- a-GaZnO (Ga:Zn = 1:5), Zn atom (bonded to 4 O; 3.26 Å from the defect) at an O vacancy (charge 0; the missing O was bonded to 4 Zn; nearest metals Zn at 1.5 Å, Zn at 1.8 Å, Zn at 1.9 Å, Zn at 2.5 Å and Zn at 3.3 Å): HSE06 on r2SCAN geometries (remark: such values missed their lab check; a learned potential made the glass) zinc-67 quadrupolar coupling C_Q -22.0 MHz
- amorphous Ga-Zn oxide (Ga:Zn = 1:1), Zn atom (bonded to 4 O; 3.69 Å from the defect) at interstitial H (charge +1; as a hydroxyl; nearest metals Ga at 2.3 Å, Zn at 2.4 Å, Zn at 2.5 Å, Ga at 2.7 Å and Ga at 2.8 Å): HSE06 on r2SCAN geometries (remark: such values missed their lab check; a learned potential made the glass) zinc-67 quadrupolar coupling C_Q 29.7 MHz
- amorphous InGaZnO4, Zn atom (bonded to 5 O; 3.57 Å from the defect) at an O vacancy holding one H (charge -1; as H on metal; the missing O was bonded to 3 In and 1 Zn; nearest metals In at 2.1 Å, In at 2.1 Å, In at 2.4 Å, Zn at 2.4 Å and Zn at 3.0 Å): r²SCAN (remark: such values missed their lab check; a learned potential made the glass; it may ionize in a larger cell; metals trap two of the electrons, and in HSE06 such forms are almost never as stable as charge +1) zinc-67 quadrupolar coupling C_Q 27.8 MHz, quadrupole asymmetry parameter η 0.74
- amorphous In-Ga-Zn oxide (In:Ga:Zn = 2:1:3), Zn atom (neighbours O at 1.99, 2.01 and 2.06 Å; H at 1.56 Å; nearest metal Zn at 3.03 Å; 1.56 Å from the defect) at an O vacancy holding two H (charge 0; as two H on metals; the missing O was bonded to 3 In and 1 Zn; nearest metals In at 2.0 Å, In at 2.1 Å, Zn at 2.5 Å, In at 2.6 Å and Zn at 3.2 Å): HSE06 on r2SCAN geometries (remark: such values missed their lab check; a learned potential made the glass) zinc-67 quadrupolar coupling C_Q -25.1 MHz, quadrupole asymmetry parameter η 0.81
- amorphous indium gallium zinc oxide with an atomic ratio of In:Ga:Zn = 5:1:6, Zn atom (bonded to 4 O at 1.90 to 2.13 Å), defect-free, quenched sample 5: LAK on r2SCAN geometries (remark: such values missed their lab check; a learned potential made the glass) zinc-67 quadrupolar coupling C_Q 25.4 MHz
- a-InZnO (In:Zn = 1:5), Zn atom (bonded to 4 O at 1.92 to 2.09 Å), defect-free, quenched sample 3: r2SCAN with semicore states (remark: such values missed their lab check; a learned potential made the glass) zinc-67 quadrupolar coupling C_Q -20.1 MHz
- amorphous In-Ga-Zn oxide (In:Ga:Zn = 1:1:2), Zn atom (bonded to 4 O; 3.07 Å from the defect) at interstitial H (charge +1; as a hydroxyl; nearest metals Zn at 2.5 Å, Zn at 2.5 Å, In at 2.7 Å, In at 2.7 Å and In at 2.7 Å): LAK on r2SCAN geometries (remark: such values missed their lab check; a learned potential made the glass; includes a lasting rearrangement of the glass) zinc-67 quadrupolar coupling C_Q 45.0 MHz
- amorphous indium gallium zinc oxide with an atomic ratio of In:Ga:Zn = 4:1:1, Zn atom (bonded to 4 O; 3.70 Å from the defect) at an O vacancy holding one H (charge -1; as H on metal; the missing O was bonded to 2 In, 1 Ga and 1 Zn; nearest metals In at 1.7 Å, Ga at 1.8 Å, Zn at 2.3 Å, In at 2.5 Å and Zn at 3.8 Å): r²SCAN (remark: such values missed their lab check; a learned potential made the glass; metals trap two of the electrons, and in HSE06 such forms are almost never as stable as charge +1) zinc-67 quadrupolar coupling C_Q 19.7 MHz, quadrupole asymmetry parameter η 0.47
- a-InZnO (In:Zn = 1:2), Zn atom (bonded to 4 O; 3.85 Å from the defect) at an O vacancy holding one H (charge +1; as H on metal; the missing O was bonded to 1 In and 3 Zn; nearest metals Zn at 1.7 Å, In at 1.9 Å, Zn at 2.2 Å, Zn at 2.7 Å and In at 3.3 Å): LAK on r2SCAN geometries (remark: such values missed their lab check; a learned potential made the glass; the sign means little, as η is near 1) zinc-67 quadrupolar coupling C_Q 12.8 MHz
- a-GaZnO (Ga:Zn = 2:1), Zn atom (bonded to 4 O at 1.93 to 2.00 Å), defect-free, quenched sample 3: r2SCAN with semicore states (remark: such values missed their lab check; a learned potential made the glass) zinc-67 quadrupolar coupling C_Q -13.0 MHz
- amorphous In-Ga-Zn oxide (In:Ga:Zn = 1:4:1), Zn atom (bonded to 5 O; 3.81 Å from the defect) at an O vacancy holding two H (charge +2; as one H on metal and a hydroxyl; the missing O was bonded to 3 Ga and 1 Zn; nearest metals Ga at 1.8 Å, Ga at 2.0 Å, Ga at 2.4 Å, Zn at 2.7 Å and Ga at 3.5 Å): LAK on r2SCAN geometries (remark: such values missed their lab check; a learned potential made the glass; the sign means little, as η is near 1) zinc-67 quadrupolar coupling C_Q -11.1 MHz
- amorphous indium gallium zinc oxide with an atomic ratio of In:Ga:Zn = 3:1:1, Zn atom (bonded to 4 O; to 3 O without the defect; 3.40 Å from the defect) at an O vacancy holding one H (charge +1; as H on metal; the missing O was bonded to 2 In and 2 Zn; nearest metals Zn at 1.5 Å, In at 2.2 Å, In at 2.3 Å, Zn at 2.3 Å and Zn at 3.4 Å): r²SCAN (remark: such values missed their lab check; a learned potential made the glass) zinc-67 quadrupolar coupling C_Q 31.5 MHz, quadrupole asymmetry parameter η 0.75
- amorphous indium gallium zinc oxide with an atomic ratio of In:Ga:Zn = 1:2:1, Zn atom (bonded to 4 O; 3.63 Å from the defect) at interstitial H (charge -1; as H on metal; nearest metals In at 1.7 Å, Ga at 2.5 Å, Ga at 3.1 Å, Ga at 3.1 Å and In at 3.2 Å): HSE06 on r2SCAN geometries (remark: such values missed their lab check; a learned potential made the glass; usually not the lowest form at this charge) zinc-67 quadrupolar coupling C_Q -26.3 MHz
- a-InZnO (In:Zn = 1:3), Zn atom (bonded to 4 O; 3.43 Å from the defect) at an O vacancy (charge 0; the missing O was bonded to 2 In and 1 Zn; nearest metals In at 2.0 Å, In at 2.1 Å, Zn at 2.6 Å, Zn at 2.8 Å and Zn at 3.4 Å): HSE06 on r2SCAN geometries (remark: such values missed their lab check; a learned potential made the glass; it may ionize in a larger cell) zinc-67 quadrupolar coupling C_Q -22.6 MHz
- amorphous In-Zn oxide (In:Zn = 5:1), Zn atom (bonded to 4 O; 3.41 Å from the defect) at an O vacancy holding one H (charge +1; as H on metal; the missing O was bonded to 4 In; nearest metals In at 2.0 Å, In at 2.4 Å, In at 2.4 Å, In at 2.9 Å and In at 3.4 Å): LAK on r2SCAN geometries (remark: such values missed their lab check; a learned potential made the glass) zinc-67 quadrupolar coupling C_Q 15.4 MHz
- amorphous Ga-Zn oxide (Ga:Zn = 1:2), Zn atom (bonded to 4 O; 2.86 Å from the defect) at an O vacancy (charge +2; the missing O was bonded to 1 Ga and 3 Zn; nearest metals Zn at 2.1 Å, Ga at 2.3 Å, Zn at 2.5 Å, Zn at 2.7 Å and Zn at 2.9 Å): r²SCAN (remark: such values missed their lab check; a learned potential made the glass; includes a lasting rearrangement of the glass) zinc-67 quadrupolar coupling C_Q -20.1 MHz, quadrupole asymmetry parameter η 0.54
- a-GaZnO (Ga:Zn = 5:1), Zn atom (neighbours O at 1.92, 1.92 and 1.96 Å; H at 1.62 Å; nearest metal Ga at 2.85 Å; 1.62 Å from the defect) at interstitial H (charge -1; as H on metal; nearest metals Zn at 1.6 Å, Ga at 1.8 Å, Ga at 2.7 Å, Ga at 2.8 Å and Ga at 2.8 Å): HSE06 on r2SCAN geometries (remark: such values missed their lab check; a learned potential made the glass; usually not the lowest form at this charge; the sign means little, as η is near 1) zinc-67 quadrupolar coupling C_Q -9.4 MHz, quadrupole asymmetry parameter η 0.84
- amorphous indium gallium zinc oxide with an atomic ratio of In:Ga:Zn = 2:1:2, Zn atom (bonded to 4 O; 3.80 Å from the defect) at an O vacancy with one H 2.2 Å away (charge -1; as H on metal; the missing O was bonded to 1 In and 3 Zn; the metals nearest to the vacant site are Zn at 1.5 Å, In at 1.9 Å, Zn at 2.4 Å, Zn at 2.5 Å and Zn at 3.7 Å): r²SCAN (remark: such values missed their lab check; a learned potential made the glass; metals trap two of the electrons, and in HSE06 such forms are almost never as stable as charge +1) zinc-67 quadrupolar coupling C_Q -16.8 MHz, quadrupole asymmetry parameter η 0.20
- a-InZnO (In:Zn = 2:1), Zn atom (bonded to 4 O; 3.20 Å from the defect) at an O vacancy with one H 2.8 Å away (charge -1; as H on metal; the missing O was bonded to 3 In; the metals nearest to the vacant site are In at 1.4 Å, Zn at 2.0 Å, Zn at 2.4 Å, In at 2.5 Å and Zn at 3.2 Å): r²SCAN (remark: such values missed their lab check; a learned potential made the glass; the structure isn't a minimum in HSE06; it may ionize in a larger cell; metals trap two of the electrons, and in HSE06 such forms are almost never as stable as charge +1) zinc-67 quadrupolar coupling C_Q 13.7 MHz, quadrupole asymmetry parameter η 0.68
- amorphous indium gallium zinc oxide with an atomic ratio of In:Ga:Zn = 1:3:6, Zn atom (bonded to 4 O; 3.92 Å from the defect) at an O vacancy with one H 2.5 Å away (charge -1; as H on metal; the missing O was bonded to 1 Ga and 2 Zn; the metals nearest to the vacant site are Zn at 1.3 Å, Ga at 1.7 Å, Ga at 2.8 Å, Zn at 2.9 Å and Zn at 3.4 Å): r²SCAN (remark: such values missed their lab check; a learned potential made the glass; metals trap two of the electrons, and in HSE06 such forms are almost never as stable as charge +1) zinc-67 quadrupolar coupling C_Q -18.3 MHz, quadrupole asymmetry parameter η 0.81
- amorphous indium gallium zinc oxide with an atomic ratio of In:Ga:Zn = 1:3:2, Zn atom (bonded to 5 O; to 4 O without the defect; 2.55 Å from the defect) at interstitial H (charge -1; as a hydroxyl; nearest metals Ga at 2.5 Å, Zn at 2.5 Å, Zn at 2.6 Å, Ga at 2.7 Å and In at 2.9 Å): LAK on r2SCAN geometries (remark: such values missed their lab check; a learned potential made the glass; metals trap two of the electrons, and in HSE06 such forms are almost never as stable as charge +1; includes a lasting rearrangement of the glass) zinc-67 quadrupolar coupling C_Q -17.1 MHz
- a-InZnO (In:Zn = 1:1), Zn atom (bonded to 4 O; 3.16 Å from the defect) at an O vacancy with one H 3.6 Å away (charge -1; as H on metal; the missing O was bonded to 1 In and 3 Zn; the metals nearest to the vacant site are In at 2.0 Å, Zn at 2.1 Å, In at 2.4 Å, In at 2.6 Å and Zn at 3.1 Å): HSE06 on r2SCAN geometries (remark: such values missed their lab check; a learned potential made the glass; it may ionize in a larger cell; metals trap two of the electrons, and in HSE06 such forms are almost never as stable as charge +1) zinc-67 quadrupolar coupling C_Q 17.6 MHz